LDA gives Mg2ZnGeO4 [C2/m, no. 12] a hole mass (harmonic mean over directions) of 1.589 m_e.
r2SCAN predicts that AuAsS4 [C2/c, no. 15] has a hole mass (harmonic mean over directions) of 1.768 m_e.
PBEsol gives cubic Ba2BiTaO6 (at 2.5 GPa) a hole mass (harmonic mean over directions) of 0.350 m_e.
rVV10 predicts that C4H4N8O2 [P2_1/c, no. 14] has a hole mass (harmonic mean over directions) of 2.985 m_e.
rev-vdW-DF2 predicts that V2O5 [P-1, no. 2] (remark: doubtful) has a hole mass (harmonic mean over directions) of 2.895 m_e.
TM gives C10H18 [P21/c] (at 2 GPa) a hole mass (harmonic mean over directions) of 2.116 m_e.
PBEsol+D3(BJ) predicts that C6N4 [P21/c] (remark: doubtful) has a hole mass (harmonic mean over directions) of 2.188 m_e.
r2SCAN gives AlGaO3 [C2/c, no. 15] (-1.6% biaxial strain in the (001) plane) a hole mass (harmonic mean over directions) of 1.964 m_e, an energy relative to the unstrained cell of 6.131 meV/atom and a mean in-plane stress, positive in tension of -6.153 GPa.
r²SCAN+rVV10 gives C6H7NO3 [P2_1/m, no. 11] (at 6 GPa) a hole mass (harmonic mean over directions) of 1.718 m_e.
LDA predicts that KTlZn2P2 [P-3m1, no. 164] has a hole mass (harmonic mean over directions) of 0.197 m_e.
LDA gives delafossite AgInO2 (-3% biaxial strain in the (11-20) plane) a hole mass (harmonic mean over directions) of 0.816 m_e.
HSE06+D3(BJ) predicts that C5H10N2O5 [C2/c] (at 0.5 GPa) (remark: doubtful) has a hole mass (harmonic mean over directions) of 8.431 m_e.
LDA predicts that CaZnAsI [R-3m] (+5.4% shear strain between [1-100] and [0001]) has a hole mass (harmonic mean over directions) of 0.272 m_e, an energy relative to the unstrained cell of 1.514 meV/atom and a shear stress of 0.209 GPa.
PBEsol gives NaSc2AsO6 [R3, no. 146] (remark: doubtful) a hole mass (harmonic mean over directions) of 7.808 m_e.
r2SCAN gives Ga5AlP4As2 [Cm] a hole mass (harmonic mean over directions) of 0.231 m_e.
r²SCAN+D3(BJ) gives CO2 [C2/c, no. 15] (at 1.5 GPa) a hole mass (harmonic mean over directions) of 2.944 m_e.
SCAN+rVV10 gives BaIn2O4 [R-3m] (remark: doubtful) a hole mass (harmonic mean over directions) of 2.643 m_e.
PBEsol predicts that In2AsPS6 [Pmmm] has a hole mass (harmonic mean over directions) of 0.701 m_e, a highest zone-centre vibration of the computed cell of 609.6 cm⁻¹ and an energy relative to the Imm2 order of 0.691 meV/atom.
r²SCAN+SOC predicts that CsHI2 [I4/mcm, no. 140] (-1.5% uniaxial strain along [100], other dimensions held) has a hole mass (harmonic mean over directions) of 0.788 m_e, an energy relative to the unstrained cell of 0.484 meV/atom and a uniaxial stress, positive in tension of -0.245 GPa.
PBEsol gives fluorite CaF2 (+1% uniaxial strain along [111], other dimensions held) a hole mass (harmonic mean over directions) of 1.994 m_e, an energy relative to the unstrained cell of 0.532 meV/atom and a uniaxial stress, positive in tension of 1.253 GPa.
GLLB-SC predicts that CuAu-ordered InAlAs2 (at 2 GPa) has a hole mass (harmonic mean over directions) of 0.188 m_e.
vdW-DF3-opt1 gives SrPtO3 [P6_3/mmc, no. 194] a hole mass (harmonic mean over directions) of 1.729 m_e.
r2SCAN gives SbGaCl6 [R-3] a hole mass (harmonic mean over directions) of 1.509 m_e.
r2SCAN gives HgZn4SeTe4 [Cm, no. 8] (at 1.5 GPa) a hole mass (harmonic mean over directions) of 0.401 m_e.
BEEF-vdW gives Au4B4TeSSe6 [P1, no. 1] a hole mass (harmonic mean over directions) of 0.378 m_e.
PBEsol gives SrSbS4 [P-1, no. 2] a hole mass (harmonic mean over directions) of 0.952 m_e.
rMGGAC predicts that NaGeBiTe3 [P3m1, no. 156] (-1% uniaxial strain along [0001]) has a hole mass (harmonic mean over directions) of 0.566 m_e.
r2SCAN gives LiLu2NbO6 [P2_1/c, no. 14] (remark: doubtful) a hole mass (harmonic mean over directions) of 2.797 m_e.
r2SCAN gives Rb2TaSBr5 [I4mm, no. 107] (on the lattice of Cs2TaSBr5) (remark: doubtful) a hole mass (harmonic mean over directions) of 1.526 m_e.
r²SCAN+rVV10 predicts that SnBrI [Pnma, no. 62] (on the lattice of SnClI) has a hole mass (harmonic mean over directions) of 0.472 m_e, a shear modulus (Hill average) of 13.89 GPa, a Young's modulus (Hill average) of 35.22 GPa and a Poisson's ratio (Hill average) of 0.268.
TASK predicts that CdBr3 [C2, no. 5] has a hole mass (harmonic mean over directions) of 2.231 m_e.
r²SCAN-L predicts that MgZnO2 [I-42d, no. 122] (+1.5% biaxial strain in the (001) plane, other dimensions held) has a hole mass (harmonic mean over directions) of 1.040 m_e.